Na4CuPu3S8 (R-3m) / r²SCAN / g(E_F): 0.71 per eV per atom
NaPb2VF8 (P-1) / r²SCAN+U / formation energy from the elements: -2.83 eV/atom
SrBiSb (P21/m) / r²SCAN+rVV10 / CIE L*: 78 / CIELAB red-green coordinate a*: 2 / colour coordinate b*: 4 / CIELAB chroma C*: 4
AgMgCl4 (P21/c) / r²SCAN+rVV10 / formation energy from the elements: -1.38 eV/atom